Within OFR2, U2Nb (space group P6/mmm) is found to have a density of states within about 0.2 eV of the Fermi level of 1.473 states/eV per atom and a mean Fermi velocity of 2.334 10⁵ m/s. NbCr$_3$C$_4$ (space group Pm$\bar{3}$m, no. 221) was studied in PBEsol+SOC, where its density of states within about 0.2 eV of the Fermi level equals 0.962 states/eV per atom, its largest spin moment on one atom equals 1.305 μB and its largest orbital moment on one atom, in size equals 0.016 μB. Within r2SCAN+D3(BJ), SbGaSe$_2$Te (space group R3m, no. 160) (pressure: 2 GPa) (remark: doubtful: the average over energy may be far from the value at the Fermi level itself, and can even change the other way) is found to have a density of states within about 0.2 eV of the Fermi level of 0.240 states/eV per atom. Within LDA, Li3SbS4 (space group I4/mmm) (at 4.5 GPa) (remark: doubtful: the average over energy may be far from the value at the Fermi level itself, and can even change the other way) is found to have a density of states within about 0.2 eV of the Fermi level of 0.505 states/eV per atom. Nb$_6$MoRu (space group I4/mmm, no. 139) (+1.2% [110]/[001] shear strain) was studied in r2SCAN+rVV10, where its density of states within about 0.2 eV of the Fermi level equals 0.619 states/eV per atom. Within PBEsol+SOC, TaRh$_2$ (space group Immm, no. 71) is found to have a density of states within about 0.2 eV of the Fermi level of 1.102 states/eV per atom. CrAu$_4$Mg$_3$ (space group I4/mmm, no. 139) was studied in PBEsol (remark: not the ground state), where its density of states within about 0.2 eV of the Fermi level equals 0.413 states/eV per atom, its spin polarisation near the Fermi level equals 25.32 % and its largest spin moment on one atom equals 3.492 μB. Within GAM, Mg$_5$CuIn (space group P4/mmm, no. 123) is found to have a density of states within about 0.2 eV of the Fermi level of 0.359 states/eV per atom. FeCoSn (space group P6$_3$/mmc, no. 194) was studied in WC, where its density of states within about 0.2 eV of the Fermi level equals 1.217 states/eV per atom, its spin polarisation near the Fermi level equals -56.44 % and its largest spin moment on one atom equals 2.384 μB. Rh$_2$GaAs (space group Pmc2$_1$, no. 26) was studied in TM, where its density of states within about 0.2 eV of the Fermi level equals 0.480 states/eV per atom. Within LDA+SOC, Hf$_2$NbSe$_2$Te$_4$ (space group P3m1, no. 156) ((0001) plane strained biaxially by +4.5%, remaining dimensions unchanged) is found to have a density of states within about 0.2 eV of the Fermi level of 0.443 states/eV per atom. Within LDA+SOC, Ti$_4$AgAl$_5$ (space group P4/mmm, no. 123) (under uniaxial strain of +2.4% in the [001] direction) is found to have a density of states within about 0.2 eV of the Fermi level of 0.766 states/eV per atom. LaCoPb$_6$ (space group P4/mmm, no. 123) was studied in r²SCAN, where its density of states within about 0.2 eV of the Fermi level equals 0.740 states/eV per atom. Within r2SCAN+rVV10, Mn$_3$Co$_4$Si (space group I4/mmm, no. 139) is found to have a density of states within about 0.2 eV of the Fermi level of 0.513 states/eV per atom, a spin polarisation near the Fermi level of 94.05 % and a largest spin moment on one atom of 3.179 μB. Within r²SCAN, Pt$_5$LiAg$_2$ (space group I4/mmm, no. 139) (biaxially strained by -1.5% in the (001) plane) is found to have a density of states within about 0.2 eV of the Fermi level of 0.582 states/eV per atom, an energy relative to the unstrained cell of 5.877 meV/atom and a mean in-plane stress, positive in tension of -4.139 GPa. Within rev-vdW-DF2, W$_2$VSe$_4$Te$_2$ (space group P3m1, no. 156) is found to have a density of states within about 0.2 eV of the Fermi level of 0.264 states/eV per atom, a spin polarisation near the Fermi level of -28.32 % and a largest spin moment on one atom of 0.765 μB. Within r2SCAN+SOC, Zr4GaSi (space group I422) (at 1.5 GPa) is found to have a density of states within about 0.2 eV of the Fermi level of 0.693 states/eV per atom. LaZrP$_2$ (space group R$\bar{3}$m, no. 166) was studied in PBEsol, where its density of states within about 0.2 eV of the Fermi level equals 0.402 states/eV per atom and its mean Fermi velocity equals 5.938 10⁵ m/s. SrNbPSe$_2$ (space group P4/mmm, no. 123) was studied in LDA (remark: doubtful), where its density of states within about 0.2 eV of the Fermi level equals 0.402 states/eV per atom. Y$_5$Cu$_4$Al (space group P4/mmm, no. 123) (with the lattice vectors of Sc$_5$Cu$_4$Al) was studied in r2SCAN+SOC, where its density of states within about 0.2 eV of the Fermi level equals 0.459 states/eV per atom. VRuPd$_2$ (space group P4/mmm, no. 123) was studied in PBEsol, where its density of states within about 0.2 eV of the Fermi level equals 0.874 states/eV per atom, its mean Fermi velocity equals 3.017 10⁵ m/s, its shear modulus (Hill average) equals 127.7 GPa, its Young's modulus (Hill average) equals 327.8 GPa, its elastic constant C11 equals 365.1 GPa and its elastic constant C12 equals 210.6 GPa. Within HSE06, Mo$_4$AuGeC$_2$ (space group P$\bar{6}$m2, no. 187) is found to have a density of states within about 0.2 eV of the Fermi level of 0.396 states/eV per atom. Sc$_4$RuCo (space group I422, no. 97) (pressure: 4 GPa) was studied in r2SCAN+SOC, where its density of states within about 0.2 eV of the Fermi level equals 0.908 states/eV per atom. Within MGGAC, W2TiS6 (space group P-6m2) is found to have a density of states within about 0.2 eV of the Fermi level of 0.173 states/eV per atom.